Computed values

cubic In (Fm-3m), (001)-oriented surface, slab thickness = 7.2 Å | PW91 (remark: doubtful) | electronic DOS in a window of about ±0.2 eV centered on the Fermi energy: 0.391 states/eV per atom
cubic CaCd3 (Pm-3m), (111)-oriented surface, slab thickness = 5.3 Å | DFT-PBEsol (remark: doubtful) | electronic DOS in a window of about ±0.2 eV centered on the Fermi energy: 0.581 states/eV per atom
zircon-type ErVO4 | DFT-r2SCAN | net magnetic moment μ: 0.50 μ_B/atom
ZrTiO4 (P21/m) | PET-OMat-S (machine-learned potential) | V/N: 19.1 Å³/atom
2H-MoS2, neutral S interstitial, 24-atom supercell at +0.75% (0001) epitaxial strain | PBE+D3(BJ) | maximum change in position of a host atom: 0.971 angstrom
cubic AlSb | DFT-PBE | polycrystalline P-wave velocity: 4.650 km/s | polycrystalline transverse sound velocity: 2.664 km/s | θD^el: 283.4 K; vs measured: longitudinal speed of sound 4.91 km/s, transverse speed of sound 2.84 km/s, Debye temperature 292 K (zincblende, 300 K)
wurtzite MgTe, neutral Mg monovacancy, 36-atom simulation cell, Te-rich chemical potentials | DFT-r2SCAN | E_f: 2.35 eV
tetragonal LaNi2P2 (I4/mmm), (100)-oriented surface, slab thickness = 4.0 Å | DFT-PBE | mean distance to the closest neighbouring atom: 2.349 angstrom | slab thickness d between the centres of the outermost atoms: 2.042 angstrom | minimum interatomic distance: 2.237 angstrom
T2-MgAl2C2, (10-11)-oriented surface, slab thickness = 10.5 Å | PBEsol+D3 | valence band maximum below the vacuum level: 3.64 eV
2H-GaAs, (10-10)-oriented surface, slab thickness = 6.9 Å | HSE06@PBE | valence band maximum below the vacuum level: 5.32 eV; vs measured: GaAs (F-43m): ionisation energy 5.4 eV
orthorhombic AgInS2 (Pna21), (010)-oriented surface, slab thickness = 16.3 Å | WC (remark: doubtful: it includes the strain energy of another functional's geometry) | surface energy per unit area: 0.38 J m-2
monoclinic HfPtS4 (P2/m) | MACE-MPA-0+D3(BJ) (machine-learned potential) (remark: without LO-TO splitting) | highest-frequency Γ mode without LO–TO splitting: 340 cm-1